Within RPBE on r2SCAN geometries, Si migration by the interstitial mechanism in TaC (space group Fm-3m) (remark: not checked against measurements) is found to have a barrier to long-range 3D migration of 2.85 eV and a highest saddle-point energy along the Si diffusion path relative to bulk Si of 10.09 eV.
Ta–vacancy pair on the Si sublattice in tantalum silicide Ta2Si (space group I4/mcm) was studied in RPBE (remark: the same calculation in r2SCAN missed its lab check on diffusion in compounds), where its migration energy E_m (∥ c) equals 2.21 eV, its defect formation energy plus migration barrier along the c axis, stoichiometric crystal at 300 °C equals 7.09 eV and its activation energy for c-axis migration, measured from the lowest-lying metastable configuration on the path equals 1.50 eV.
Within PBEsol, the Si adatom on Si-terminated CrB-type ZrSi(010) (ideal cut, lowest-energy termination) (remark: the same calculation in r2SCAN missed its lab check on pure metals' adatoms) is found to have a migration barrier along [001] of 0.94 eV, an activation energy for diffusion along [001] (formation + migration), stoichiometric crystal at 300 °C of 1.54 eV, an activation energy for migration across [001] of 0.94 eV and an Arrhenius activation energy for diffusion (formation + migration) at right angles to [001], stoichiometric material at 300 °C of 1.54 eV.
Within PBEsol, La diffusing interstitially in zinc-blende GaAs (path: the lowest for long-range travel, charge +3) is found to have an activation energy for migration of 1.43 eV.
Within PBEsol, Nb-Si divacancy in NbSi2 (space group P6222) (remark: the same calculation in r2SCAN missed its lab check on diffusion in compounds; a lower path may exist) is found to have a migration barrier in the basal plane of 2.36 eV, an activation energy for diffusion in the basal plane (formation + migration), stoichiometric crystal at 300 °C of 7.17 eV, a migration energy E_m (∥ c) of 2.36 eV and a defect formation energy plus migration barrier along the c axis, stoichiometric crystal at 300 °C of 7.17 eV.
Within r2SCAN, the point defect Ir_i in IrAl intermetallic (space group Pm-3m) (remark: this method missed its lab check on diffusion in compounds) is found to have an activation energy for migration of 0.46 eV.
K diffusing interstitially in wurtzite GaN (space group P6_3mc) (path: the lowest for long-range travel within one plane, charge +1) was studied in r2SCAN (remark: not checked against measurements), where its activation energy for migration equals 0.50 eV, its activation volume for migration (positive when the barrier increases with pressure) equals 0.0 Å3, its dE_m/dε for in-plane biaxial strain, (001) plane (ε > 0 in tension) equals -114 meV/%, its minimum strain derivative of the migration barrier over orientations, uniaxial stress along [100] (tensile strain positive) equals -43 meV/% and its maximum strain derivative of the migration barrier over orientations, uniaxial stress along [100] (tensile strain positive) equals -30 meV/%.
Within r2SCAN, diffusion of the Al vacancy in bulk CsCl-type RhAl (remark: not checked against measurements) is found to have a diffusion barrier of 2.22 eV.
diffusion of the Si self-interstitial along the coincidence interface of tetragonal MoSi2(110) with N-terminated wurtzite AlN(000-1) (near-coincidence 4:9 cell, rotated through 0.1°, AlN layer under -2.8% and -3.1% in-plane strain) was studied in r2SCAN (remark: this method missed its lab check; an idealized interface), where its migration barrier along [-111] equals 1.52 eV, its in-plane diffusion barrier normal to [-111] equals 1.52 eV, its lowest-direction migration energy relative to bulk equals 1.10 eV and its migration barrier in the easiest direction minus the bulk's, plus the segregation energy equals -4.51 eV.
Within PBEsol, the Sc adatom on Al-terminated CsCl-type ScAl(100) (ideal cut, lowest-energy termination) (remark: the same calculation in r2SCAN missed its lab check on pure metals' adatoms; its lowest form is Sc on Al's site plus Al adatom) is found to have a hopping barrier of 0.76 eV, a sum of formation and migration energies for diffusion, stoichiometric composition at 300 °C of 1.61 eV and a saddle-point energy relative to the unreconstructed defect of 0.74 eV.
Within RPBE, diffusion of the interstitial C along the coincidence interface of Al3Sc(111) with Ti-terminated TiN(111) (near-coincidence 1:4 cell, rotated through 0°, TiN layer under -3.4% and -3.4% in-plane strain) (remark: the same calculation in r2SCAN missed its lab check; an idealized interface) is found to have a migration barrier along [10-1] of 1.52 eV, a migration barrier along [-12-1] of 1.52 eV, a lowest-direction migration energy relative to bulk of -0.23 eV and a migration barrier in the easiest direction minus the bulk's, plus the segregation energy of -0.84 eV.
Ru divacancy in Ru (space group P6_3/mmc) was studied in r2SCAN (remark: this method missed its lab check on diffusion in compounds, but not in pure metals), where its migration barrier in the basal plane equals 1.27 eV, its in-plane (basal) activation enthalpy of diffusion, ΔH_f + ΔH_m equals 6.73 eV, its migration energy E_m (∥ c) equals 1.27 eV and its Q_c (formation plus migration) equals 6.73 eV.
Ag migration by the vacancy mechanism in hcp Co (space group P63/mmc) (path: the lowest for long-range travel within one plane, on Co's site, paired with a vacancy of Co) was studied in PBEsol, where its activation energy for migration equals 1.13 eV.
H diffusing interstitially in hcp Ti (path: the lowest for long-range travel) was studied in PBEsol, where its activation energy for migration equals 0.53 eV.
Cl migration by the interstitial mechanism in wurtzite BeO (space group P63mc) (path: the lowest for long-range travel, charge -1) was studied in r2SCAN (remark: not checked against measurements), where its activation energy for migration equals 2.06 eV.
The point defect Al_i in Al3V intermetallic (space group I4/mmm) (tetragonal D0_22-ordered, space group I4/mmm (No. 139)) was studied in PBEsol (remark: the same calculation in r2SCAN missed its lab check on diffusion in compounds), where its migration barrier in the basal plane equals 0.77 eV and its activation energy for diffusion in the basal plane (formation + migration), stoichiometric crystal at 300 °C equals 5.77 eV.
Mg migration by the vacancy mechanism in RuAl (space group Pm-3m) (on Al's site, paired with a vacancy of Al) was studied in optB86b-vdW on r2SCAN geometries (remark: not checked against measurements; a structure wasn't relaxed in its final electronic state; an upper bound; activation energies built on it missed their lab check), where its barrier to long-range 3D migration equals 3.19 eV and its maximum saddle-point energy of the dopant-moving jumps, with the lowest dopant–vacancy pair as zero equals 3.07 eV.
Within PBEsol, the Si vacancy on Si-terminated C49 ZrSi2(021) (ideal cut) (remark: the same calculation in r2SCAN missed its lab check on pure metals' adatoms; another, rearranged cut of this plane is lower; this ideal face wouldn't be stable in equilibrium) is found to have a migration barrier along [100] of 0.97 eV, an activation energy for diffusion along [100] (formation + migration), stoichiometric crystal at 300 °C of 1.48 eV, a migration energy barrier E_m along [100] with respect to the path's lowest metastable configuration of 0.81 eV, an activation energy for migration across [100] of 1.95 eV and an Arrhenius activation energy for diffusion (formation + migration) at right angles to [100], stoichiometric material at 300 °C of 2.46 eV.
Within PBEsol, Si diffusing interstitially in corundum (Al2O3) (path: the lowest for long-range travel within one plane, charge 0) (remark: not checked against measurements) is found to have an activation energy for migration of 1.80 eV, an activation volume for migration (positive when the barrier increases with pressure) of -4.6 Å3, a dE_m/dε for in-plane biaxial strain, (001) plane (ε > 0 in tension) of -166 meV/%, a minimum strain derivative of the migration barrier over orientations, uniaxial stress along [100] (tensile strain positive) of -144 meV/% and a maximum strain derivative of the migration barrier over orientations, uniaxial stress along [100] (tensile strain positive) of 36 meV/%.
Ti diffusing interstitially in beta-Si3N4 (space group P6_3/m) (path: the lowest for long-range travel along one line, charge +2) was studied in r2SCAN (remark: not checked against measurements), where its activation energy for migration equals 0.69 eV and its activation volume for migration (positive when the barrier increases with pressure) equals 0.1 Å3.
diffusion of the Si vacancy in bulk C11b MoSi2 was studied in PBEsol (remark: not checked against measurements), where its diffusion barrier equals 0.59 eV.
Vacancy-mediated Ge diffusion in tantalum silicide TaSi2 (space group P6_222) (replacing silicon, with a silicon-site vacancy as its partner) was studied in PBEsol on r2SCAN geometries (remark: not checked against measurements; activation energies built on it missed their lab check), where its in-plane migration barrier, (001) plane equals 0.87 eV, its upper bound on the migration barrier for three-dimensional diffusion equals 0.94 eV and its maximum saddle-point energy of the dopant-moving jumps, with the lowest dopant–vacancy pair as zero equals 0.52 eV.
C diffusing interstitially in ordered Hf0.5Zr0.5O2 (space group Pc) (an ordered alloy, path: the lowest for long-range travel along one line, charge -2) was studied in PBEsol (remark: not checked against measurements), where its activation energy for migration equals 1.34 eV.
diffusion of the N vacancy along the (0001) twin boundary in WC-type TaN was studied in RPBE (remark: not checked against measurements), where its migration barrier along [11-20] equals 3.69 eV, its migration barrier along [-1100] equals 3.69 eV, its lowest-direction migration energy relative to bulk equals -0.08 eV and its migration barrier in the easiest direction minus the bulk's, plus the segregation energy equals -1.84 eV.